At the DFT (r2SCAN) level, rhombohedral Dy2Zn17 shows a plasma energy in r2SCAN of 4.46 eV, a resistivity at 300 K of a square wire 8 nm wide in r2SCAN of 37.3 μΩ cm, a phonon-limited resistivity at 77 K by Ziman's formula in r2SCAN of 3.08 μΩ cm, a Drude lifetime of the electrons at 300 K in r2SCAN of 14.5 fs, a rise of the phonon-limited resistivity with temperature at 300 K in r2SCAN of 0.352 % per K and a ratio of the highest to the lowest resistivity by direction of 1.15.

At the the bands' velocities (r2SCAN, with PBEsol's spin-orbit correction) level, kotulskite (PdTe) [P63/mmc] shows a plasma energy in r2SCAN of 5.31 eV.

At the the bands' velocities (r2SCAN, with PBEsol's spin-orbit correction) level, ThB2C [R-3m, rhombohedral] (spin-orbit: if heavy) shows a plasma energy in r2SCAN of 3.93 eV.

At the the bands' velocities (r2SCAN, with PBEsol's spin-orbit correction) level, ScHf2ZrOs4 [I4/mmm, tetragonal] (spin-orbit: if heavy) shows a plasma energy in r2SCAN of 4.92 eV.

At the DFT (r2SCAN) level, Sc6Ir2O [P21/c] shows a plasma energy in r2SCAN of 1.71 eV, a resistivity at 300 K of a square wire 8 nm wide in r2SCAN of 230.1 μΩ cm, a phonon-limited resistivity at 77 K by Ziman's formula in r2SCAN of 41.21 μΩ cm, a Drude lifetime of the electrons at 300 K of 7.4 fs, a rise of the phonon-limited resistivity with temperature at 300 K in r2SCAN of 0.357 % per K and a ratio of the highest to the lowest resistivity by direction in r2SCAN of 1.46.

At the DFT (r2SCAN) level, Dy6TmS8 [Fm-3m, cubic] shows a plasma energy in r2SCAN of 4.69 eV, a resistivity at 300 K of a square wire 8 nm wide in r2SCAN of 39.1 μΩ cm, a phonon-limited resistivity at 77 K by Ziman's formula of 5.31 μΩ cm, a Drude lifetime of the electrons at 300 K in r2SCAN of 7.6 fs, a rise of the phonon-limited resistivity with temperature at 300 K in r2SCAN of 0.357 % per K and a ratio of the highest to the lowest resistivity by direction in r2SCAN of 1.00.

According to DFT (r2SCAN), Li6Pd5As [P2/m, monoclinic] has a plasma energy in r2SCAN of 3.90 eV, a resistivity at 300 K of a square wire 8 nm wide in r2SCAN of 16.2 μΩ cm, a phonon-limited resistivity at 77 K by Ziman's formula in r2SCAN of 1.81 μΩ cm, a Drude lifetime of the electrons at 300 K in r2SCAN of 29.0 fs, a rise of the phonon-limited resistivity with temperature at 300 K in r2SCAN of 0.371 % per K and a ratio of the highest to the lowest resistivity by direction in r2SCAN of 5.18.

At the DFT (r2SCAN) level, SmNi2P2 [I4/mmm, tetragonal] shows a plasma energy in r2SCAN of 4.46 eV, a resistivity at 300 K of a square wire 8 nm wide in r2SCAN of 25.4 μΩ cm, a phonon-limited resistivity at 77 K by Ziman's formula in r2SCAN of 2.42 μΩ cm, a Drude lifetime of the electrons at 300 K in r2SCAN of 14.2 fs, a rise of the phonon-limited resistivity with temperature at 300 K in r2SCAN of 0.376 % per K and a ratio of the highest to the lowest resistivity by direction in r2SCAN of 1.65.

According to the bands' velocities (r2SCAN, with PBEsol's spin-orbit correction), AcZnIn [P6_3mc, hexagonal] (spin-orbit: if heavy) has a plasma energy in r2SCAN of 1.63 eV.

According to DFT (r2SCAN), LiCuSb [P4/nmm] has a plasma energy in r2SCAN of 5.45 eV, a resistivity at 300 K of a square wire 8 nm wide in r2SCAN of 24.9 μΩ cm, a phonon-limited resistivity at 77 K by Ziman's formula in r2SCAN of 2.61 μΩ cm, a Drude lifetime of the electrons at 300 K in r2SCAN of 11.6 fs, a rise of the phonon-limited resistivity with temperature at 300 K in r2SCAN of 0.356 % per K and a ratio of the highest to the lowest resistivity by direction in r2SCAN of 2.04.

At the DFT (r2SCAN) level, Tb2Ir2Ge [C2/c, monoclinic] shows a plasma energy in r2SCAN of 2.81 eV, a resistivity at 300 K of a square wire 8 nm wide in r2SCAN of 108.9 μΩ cm, a phonon-limited resistivity at 77 K by Ziman's formula in r2SCAN of 23.19 μΩ cm, a Drude lifetime of the electrons at 300 K in r2SCAN of 5.6 fs, a rise of the phonon-limited resistivity with temperature at 300 K in r2SCAN of 0.344 % per K and a ratio of the highest to the lowest resistivity by direction of 2.12.

At the DFT (r2SCAN) level, CuIn2S4 [Fd-3m] shows a plasma energy in r2SCAN of 2.18 eV, a resistivity at 300 K of a square wire 8 nm wide in r2SCAN of 73.7 μΩ cm, a phonon-limited resistivity at 77 K by Ziman's formula in r2SCAN of 6.06 μΩ cm, a Drude lifetime of the electrons at 300 K in r2SCAN of 23.9 fs, a rise of the phonon-limited resistivity with temperature at 300 K in r2SCAN of 0.375 % per K and a ratio of the highest to the lowest resistivity by direction in r2SCAN of 1.00.

According to the bands' velocities (r2SCAN, with PBEsol's spin-orbit correction), AcCdGa3 [I-4m2, tetragonal] (spin-orbit: if heavy) has a plasma energy in r2SCAN of 3.39 eV.

According to DFT (r2SCAN), K2Pt2Ge [C222_1, orthorhombic] has a plasma energy in r2SCAN of 3.46 eV, a resistivity at 300 K of a square wire 8 nm wide in r2SCAN of 48.2 μΩ cm, a phonon-limited resistivity at 77 K by Ziman's formula in r2SCAN of 8.85 μΩ cm, a Drude lifetime of the electrons at 300 K in r2SCAN of 9.4 fs, a rise of the phonon-limited resistivity with temperature at 300 K in r2SCAN of 0.347 % per K and a ratio of the highest to the lowest resistivity by direction of 16.74.

According to the bands' velocities (r2SCAN, with PBEsol's spin-orbit correction), Sc3BiSb2 [Cmcm, orthorhombic] has a plasma energy in r2SCAN of 1.97 eV.

At the the bands' velocities (r2SCAN, with PBEsol's spin-orbit correction) level, TaNbC [P3m1] (spin-orbit: if heavy) shows a plasma energy in r2SCAN of 2.89 eV.

At the DFT (r2SCAN) level, Sc4MgAg3 [Pmmm, orthorhombic] shows a plasma energy in r2SCAN of 3.79 eV, a resistivity at 300 K of a square wire 8 nm wide in r2SCAN of 39.5 μΩ cm, a phonon-limited resistivity at 77 K by Ziman's formula in r2SCAN of 7.41 μΩ cm, a Drude lifetime of the electrons at 300 K in r2SCAN of 8.8 fs, a rise of the phonon-limited resistivity with temperature at 300 K of 0.352 % per K and a ratio of the highest to the lowest resistivity by direction in r2SCAN of 1.42.

According to DFT (r2SCAN), TlHf3S6 [P-3m1, trigonal] has a plasma energy in r2SCAN of 2.37 eV, a resistivity at 300 K of a square wire 8 nm wide in r2SCAN of 124.7 μΩ cm, a phonon-limited resistivity at 77 K by Ziman's formula in r2SCAN of 33.47 μΩ cm, a Drude lifetime of the electrons at 300 K in r2SCAN of 5.6 fs, a rise of the phonon-limited resistivity with temperature at 300 K in r2SCAN of 0.348 % per K and a ratio of the highest to the lowest resistivity by direction of 194.56.

According to DFT (r2SCAN), Sc5Co2 [C2/c, monoclinic] has a plasma energy in r2SCAN of 1.54 eV, a resistivity at 300 K of a square wire 8 nm wide in r2SCAN of 312.0 μΩ cm, a phonon-limited resistivity at 77 K by Ziman's formula in r2SCAN of 63.36 μΩ cm, a Drude lifetime of the electrons at 300 K of 5.8 fs, a rise of the phonon-limited resistivity with temperature at 300 K in r2SCAN of 0.355 % per K and a ratio of the highest to the lowest resistivity by direction in r2SCAN of 1.49.

According to DFT (r2SCAN), Mg2HfIr2Ag [P-3m1, trigonal] has a plasma energy in r2SCAN of 3.98 eV, a resistivity at 300 K of a square wire 8 nm wide in r2SCAN of 39.9 μΩ cm, a phonon-limited resistivity at 77 K by Ziman's formula in r2SCAN of 3.28 μΩ cm, a Drude lifetime of the electrons at 300 K in r2SCAN of 17.0 fs, a rise of the phonon-limited resistivity with temperature at 300 K in r2SCAN of 0.356 % per K and a ratio of the highest to the lowest resistivity by direction in r2SCAN of 1.05.

According to DFT (r2SCAN), Ti2Rh5Ga [Pbam] has a plasma energy in r2SCAN of 2.91 eV, a resistivity at 300 K of a square wire 8 nm wide in r2SCAN of 51.7 μΩ cm, a phonon-limited resistivity at 77 K by Ziman's formula in r2SCAN of 6.96 μΩ cm, a Drude lifetime of the electrons at 300 K in r2SCAN of 12.2 fs, a rise of the phonon-limited resistivity with temperature at 300 K in r2SCAN of 0.365 % per K and a ratio of the highest to the lowest resistivity by direction of 1.83.

According to DFT (r2SCAN), SmPd5Ag4 [P-4m2, tetragonal] has a plasma energy in r2SCAN of 3.71 eV, a resistivity at 300 K of a square wire 8 nm wide in r2SCAN of 26.9 μΩ cm, a phonon-limited resistivity at 77 K by Ziman's formula in r2SCAN of 1.47 μΩ cm, a Drude lifetime of the electrons at 300 K in r2SCAN of 44.7 fs, a rise of the phonon-limited resistivity with temperature at 300 K in r2SCAN of 0.350 % per K and a ratio of the highest to the lowest resistivity by direction in r2SCAN of 1.70.

According to DFT (r2SCAN), TbNiC2 [Amm2, orthorhombic] has a plasma energy in r2SCAN of 3.20 eV, a resistivity at 300 K of a square wire 8 nm wide in r2SCAN of 47.2 μΩ cm, a phonon-limited resistivity at 77 K by Ziman's formula in r2SCAN of 9.18 μΩ cm, a Drude lifetime of the electrons at 300 K in r2SCAN of 7.1 fs, a rise of the phonon-limited resistivity with temperature at 300 K in r2SCAN of 0.404 % per K and a ratio of the highest to the lowest resistivity by direction of 3.69.

According to DFT (r2SCAN), LiPd2Cu2 [R-3m, rhombohedral] has a plasma energy in r2SCAN of 5.12 eV, a resistivity at 300 K of a square wire 8 nm wide in r2SCAN of 14.8 μΩ cm, a phonon-limited resistivity at 77 K by Ziman's formula in r2SCAN of 0.75 μΩ cm, a Drude lifetime of the electrons at 300 K in r2SCAN of 41.6 fs, a rise of the phonon-limited resistivity with temperature at 300 K in r2SCAN of 0.367 % per K and a ratio of the highest to the lowest resistivity by direction in r2SCAN of 1.17.

According to DFT (r2SCAN), In7SnO12 [R-3, rhombohedral] has a plasma energy in r2SCAN of 2.93 eV, a resistivity at 300 K of a square wire 8 nm wide in r2SCAN of 73.6 μΩ cm, a phonon-limited resistivity at 77 K by Ziman's formula of 0.54 μΩ cm, a Drude lifetime of the electrons at 300 K in r2SCAN of 44.5 fs, a rise of the phonon-limited resistivity with temperature at 300 K in r2SCAN of 0.523 % per K and a ratio of the highest to the lowest resistivity by direction in r2SCAN of 1.01.

According to the bands' velocities (r2SCAN, with PBEsol's spin-orbit correction), ScIr2In [Fm-3m, cubic] (spin-orbit: if heavy) has a plasma energy in r2SCAN of 2.47 eV.

According to DFT (r2SCAN), Zr2BeBN [P6_3/mmc, hexagonal] has a plasma energy in r2SCAN of 3.35 eV, a resistivity at 300 K of a square wire 8 nm wide in r2SCAN of 37.7 μΩ cm, a phonon-limited resistivity at 77 K by Ziman's formula of 0.94 μΩ cm, a Drude lifetime of the electrons at 300 K in r2SCAN of 27.6 fs, a rise of the phonon-limited resistivity with temperature at 300 K in r2SCAN of 0.473 % per K and a ratio of the highest to the lowest resistivity by direction in r2SCAN of 1.39.

At the DFT (r2SCAN) level, TaNbMo2C2N2 [Pmm2, orthorhombic] shows a plasma energy in r2SCAN of 2.42 eV, a resistivity at 300 K of a square wire 8 nm wide in r2SCAN of 39.5 μΩ cm, a phonon-limited resistivity at 77 K by Ziman's formula in r2SCAN of 1.43 μΩ cm, a Drude lifetime of the electrons at 300 K in r2SCAN of 39.4 fs, a rise of the phonon-limited resistivity with temperature at 300 K in r2SCAN of 0.497 % per K and a ratio of the highest to the lowest resistivity by direction in r2SCAN of 1.74.

At the DFT (r2SCAN) level, DyNiCuSi2 [P4/nmm] shows a plasma energy in r2SCAN of 4.89 eV, a resistivity at 300 K of a square wire 8 nm wide in r2SCAN of 22.3 μΩ cm, a phonon-limited resistivity at 77 K by Ziman's formula in r2SCAN of 2.03 μΩ cm, a Drude lifetime of the electrons at 300 K in r2SCAN of 14.0 fs, a rise of the phonon-limited resistivity with temperature at 300 K in r2SCAN of 0.381 % per K and a ratio of the highest to the lowest resistivity by direction in r2SCAN of 1.70.

According to DFT (r2SCAN), Ti5VC4 [C2/m] has a plasma energy in r2SCAN of 2.67 eV, a resistivity at 300 K of a square wire 8 nm wide in r2SCAN of 74.0 μΩ cm, a phonon-limited resistivity at 77 K by Ziman's formula in r2SCAN of 7.09 μΩ cm, a Drude lifetime of the electrons at 300 K in r2SCAN of 8.8 fs, a rise of the phonon-limited resistivity with temperature at 300 K in r2SCAN of 0.436 % per K and a ratio of the highest to the lowest resistivity by direction of 1.94.

According to DFT (r2SCAN), Mg6Pd3Sn [Cmmm, orthorhombic] has a plasma energy in r2SCAN of 4.79 eV, a resistivity at 300 K of a square wire 8 nm wide in r2SCAN of 24.1 μΩ cm, a phonon-limited resistivity at 77 K by Ziman's formula in r2SCAN of 2.33 μΩ cm, a Drude lifetime of the electrons at 300 K in r2SCAN of 16.6 fs, a rise of the phonon-limited resistivity with temperature at 300 K in r2SCAN of 0.357 % per K and a ratio of the highest to the lowest resistivity by direction in r2SCAN of 1.84.

According to DFT (r2SCAN), Ti4B2C2O [P-6m2] has a plasma energy in r2SCAN of 2.87 eV, a resistivity at 300 K of a square wire 8 nm wide in r2SCAN of 41.5 μΩ cm, a phonon-limited resistivity at 77 K by Ziman's formula of 1.11 μΩ cm, a Drude lifetime of the electrons at 300 K in r2SCAN of 23.7 fs, a rise of the phonon-limited resistivity with temperature at 300 K in r2SCAN of 0.484 % per K and a ratio of the highest to the lowest resistivity by direction in r2SCAN of 2.24.